DFT results

formula  space group  case  functional  remark  result
tetragonal WMoO6 (tungsten molybdenum oxide)  P4/n, #85  N atom occupying an O lattice site (next to 1 Mo), 1 in 24  PBE  doubtful: the cells may differ in a second way, such as a distortion that only some of them made, so their differences needn't come from the stated change  a-axis length 5.346 Å; cell parameter along the c axis 8.129 Å; change in average atomic volume 2.266 %
rhombohedral NiO (nickel oxide)  R-3m, #166  Fe atom occupying a Ni lattice site, 1 in 14  PBEsol  -  a-axis length 2.924 Å; cell parameter along the c axis 7.140 Å; mean dopant–neighbour distance over the 6 closest atoms 2.077 Å; change in average atomic volume 0.742 %
GaTe (gallium telluride)  -  atomically thin sheet  PBE  -  a-axis length 4.137 Å; lattice constant b 23.91 Å; average nearest-neighbor distance 2.581 Å; z_max − z_min of the atomic positions 5.463 Å; average distance d_avg from Te to the 3 nearest atoms 2.704 Å
monoclinic PdPtGe (palladium platinum germanide)  Pm, #6  Zn atom occupying a Pd lattice site (site 1 of 3), 11.1% Zn  PBEsol  -  a-axis length 6.682 Å; lattice constant b 3.449 Å; cell parameter along the c axis 6.763 Å; mean dopant–neighbour distance over the 11 closest atoms 2.774 Å; change in average atomic volume 0.073 %
monoclinic Zn3Al2SnO8 (zinc aluminum tin oxide)  Cm, #8  Ga atom occupying an Al lattice site (site 2 of 2), 1 in 4  r2SCAN  -  a-axis length 17.18 Å; lattice constant b 3.200 Å; cell parameter along the c axis 5.539 Å; mean dopant–neighbour distance over the 5 closest atoms 1.928 Å; change in average atomic volume 1.151 %
monoclinic ZrTiSe4 (zirconium titanium selenide)  P2/m, #10  -  PBE+D3(BJ)  -  a-axis length 5.926 Å; lattice constant b 3.613 Å; cell parameter along the c axis 6.265 Å; crystal density 5.633 g/cm³; average nearest-neighbor distance 2.585 Å; interaxial angle β in the conventional cell 90.09 °
tetragonal intermetallic NbNiAl2  I-4m2, #119  Si atom occupying an Al lattice site (site 2 of 2), 1 in 18  PBEsol  -  a-axis length 3.766 Å; cell parameter along the c axis 8.087 Å; mean dopant–neighbour distance over the 12 closest atoms 2.712 Å; change in average atomic volume -0.480 %
yellow TlI  -  Te atom occupying an I lattice site, 1 in 12  r2SCAN+rVV10  doubtful  a-axis length 4.488 Å; cell parameter along the c axis 5.213 Å; mean dopant–neighbour distance over the 7 closest atoms 3.392 Å; change in average atomic volume -1.341 %
SbOBr  P4/nmm  -  PBE+D3(BJ)  -  a-axis length 3.809 Å; cell parameter along the c axis 8.210 Å; crystal density 6.068 g/cm³; average nearest-neighbor distance 2.545 Å; average interlayer spacing 8.210 Å
monoclinic BaSrTi2O6 (barium strontium titanium oxide)  Cm, #8  P atom occupying an O lattice site (site 3 of 4), 8.33% P  PBEsol  -  a-axis length 8.174 Å; lattice constant b 8.607 Å; cell parameter along the c axis 3.876 Å; mean dopant–neighbour distance over the 2 closest atoms 2.362 Å; change in average atomic volume 10.64 %
tetragonal perovskite TiPbO3  -  N atom occupying an O lattice site (1-fold site), under +0.5% of biaxial strain in the (001) plane, 5.56% N  PBE  -  a-axis length 3.861 Å; cell parameter along the c axis 4.684 Å; mean nearest-neighbor distance dNN of the dopant site 1.823 Å; change in average atomic volume -0.826 %
hexagonal W3MoS8 (tungsten molybdenum sulfide)  P-6m2, #187  P atom occupying a S lattice site (site 1 of 4), 1 in 24  rVV10  -  a-axis length 3.222 Å; cell parameter along the c axis 24.77 Å; mean dopant–neighbour distance over the 3 closest atoms 2.442 Å; change in average atomic volume -0.179 %
triclinic Na3K3B2S6  P-1, #2  -  PBEsol  -  a-axis length 6.833 Å; lattice constant b 7.013 Å; cell parameter along the c axis 8.686 Å
monoclinic Ge4SSe2Te  Pm, #6  I atom occupying a Se lattice site (site 1 of 2), 1 in 8  rVV10  -  a-axis length 4.610 Å; lattice constant b 3.966 Å; cell parameter along the c axis 11.36 Å; mean dopant–neighbour distance over the 3 closest atoms 3.063 Å; change in average atomic volume 1.143 %
orthorhombic TaVO5 (tantalum vanadium oxide)  Pmm2, #25  N atom occupying an O lattice site (site 3 of 6), 10% N  r2SCAN  -  a-axis length 3.729 Å; lattice constant b 12.57 Å; cell parameter along the c axis 3.889 Å; mean nearest-neighbor distance dNN of the dopant site 1.709 Å; change in average atomic volume 0.464 %
W  Im-3m  Ti substituting for W, 1 in 32  PBE  -  a-axis length 3.182 Å; mean dopant–neighbour distance over the 8 closest atoms 2.764 Å; change in average atomic volume -0.096 %
MgCd2S2Se  Cm  Cl substituting for S (next to 3 Cd and 1 Mg), under -2.4% of biaxial strain in the (11-20) plane (on the ordered crystal's own axes), 1 in 8  PBEsol  -  a-axis length 7.006 Å; lattice constant b 4.326 Å; cell parameter along the c axis 9.888 Å; mean dopant–neighbour distance over the 4 closest atoms 2.666 Å; change in average atomic volume 1.796 %
rhombohedral AlB5N6  R3, #146  Si atom occupying a N lattice site (site 1 of 4), 1 in 24  PBEsol  -  a-axis length 4.661 Å; cell parameter along the c axis 13.19 Å; mean dopant–neighbour distance over the 3 closest atoms 1.842 Å; change in average atomic volume 4.182 %
trigonal ScAuSSe  P3m1, #156  -  PBE+D3(BJ)  -  a-axis length 4.203 Å; crystal density 6.220 g/cm³; average nearest-neighbor distance 2.484 Å; average interlayer spacing 6.158 Å
tetragonal Pb4CdSe5 (lead cadmium selenide)  I4/mmm, #139  Al atom occupying a Pb lattice site (site 1 of 2), 25% Al  PBEsol  -  a-axis length 4.201 Å; cell parameter along the c axis 29.05 Å; mean dopant–neighbour distance over the 6 closest atoms 2.837 Å; change in average atomic volume -6.278 %
monoclinic SnSi5Ge6  Pm, #6  Ga atom occupying a Si lattice site (site 4 of 5), 1 in 10  r2SCAN  -  a-axis length 6.926 Å; lattice constant b 3.979 Å; cell parameter along the c axis 9.806 Å; mean dopant–neighbour distance over the 4 closest atoms 2.435 Å; change in average atomic volume 0.511 %
rhombohedral Pb2SeTe  R-3m, #166  -  PBEsol  -  a-axis length 4.436 Å; cell parameter along the c axis 21.69 Å
NiAs-type ScTe  P63/mmc, #194  S atom occupying a Te lattice site, under +1% of biaxial strain in the (0001) plane, 25% S  PBEsol  -  a-axis length 4.083 Å; cell parameter along the c axis 6.589 Å; mean dopant–neighbour distance over the 6 closest atoms 2.764 Å; change in average atomic volume -3.959 %
Pb2ZrSnO6  Pmm2  -  PBEsol  -  a-axis length 4.105 Å; lattice constant b 8.171 Å; cell parameter along the c axis 4.191 Å; crystal density 8.508 g/cm³; average nearest-neighbor distance 2.126 Å; average distance d_avg from Zr to the 6 nearest atoms 2.085 Å